DFT results

- Cu(acac)2 adsorbed on Al/Cu-terminated θ-CuAl2(101), acac: acetylacetonate: rev-vdW-DF2 (remark: this method missed its lab check on binding energies; some starts fell apart, so it may be short-lived) harmonic free energy of adsorption at 10 Pa (200 °C) -3.01 eV, harmonic free energy of adsorption at 10 Pa (300 °C) -2.71 eV, harmonic free energy of adsorption at 10 Pa (400 °C) -2.41 eV